Crystal; Symmetry; Functional; Result
Y4Pt3Ga; Pmm2; r²SCAN; "shortest Pt–Ga bond length 2.77 Å; shortest Y–Pt bond length 2.85 Å"
Hf4Cr4Si7; I4/mmm; r²SCAN; "NN Si–Si separation 2.37 Å; shortest Cr–Si bond length 2.44 Å; shortest Hf–Si bond length 2.70 Å"
C9H9ClN2O2; P-1; r2SCAN+rVV10; "shortest C–H bond length 1.09 Å; shortest C–O bond length 1.22 Å; shortest C–N bond length 1.30 Å; NN C–C separation 1.38 Å; shortest C–Cl bond length 1.75 Å"
Pt13B2; P-1; r²SCAN; "shortest Pt–B bond length 2.10 Å; NN Pt–Pt separation 2.65 Å"
Y2AgAu; P4/mmm; r²SCAN; "shortest Y–Au bond length 3.10 Å; shortest Y–Ag bond length 3.14 Å"
Ag3MnI2F6; C2/m; r2SCAN+U; "shortest Mn–F bond length 1.82 Å; shortest Ag–F bond length 2.56 Å; shortest Ag–I bond length 2.70 Å"
FePd8; I4/mmm; r²SCAN; "NN Pd–Pd separation 2.69 Å; shortest Fe–Pd bond length 2.72 Å"
NiIrS4; P21/c; r²SCAN; "NN S–S separation 2.12 Å; shortest Ir–S bond length 2.34 Å; shortest Ni–S bond length 2.34 Å"
KOCN; Ima2; r²SCAN; "shortest C–N bond length 1.19 Å; shortest C–O bond length 1.22 Å; shortest K–N bond length 2.90 Å"
CrVO4-type TiPO4; Cmcm; r2SCAN+U; "shortest P–O bond length 1.52 Å; shortest Ti–O bond length 1.95 Å"
Ni2In3; P-3m1; r²SCAN; shortest Ni–In bond length 2.62 Å
Pd2Ag5Au2; P-1; r²SCAN; "NN Ag–Ag separation 2.85 Å; shortest Pd–Au bond length 2.85 Å"